Calculated properties

Formula, Space group, System, Functional, Remark, EA [eV]
In2Ga2S5Se, C2, "(100) surface, 13.9 Å film", r²SCAN, "doubtful: the cells may differ in a second way, such as a distortion that only some of them made, so their differences needn't come from the stated change", 5.11
ScTe4, P4/mcc, "(100)-oriented surface, 12.6 Å film", HSE, -, 4.59
CaAlSiH, P3m1, "(11-20) surface, 6.2 Å film", r²SCAN+rVV10, -, 3.87
RbKSb2S4, C2, "(100)-oriented surface, 11.4 Å film", GGA-PBEsol, -, 3.14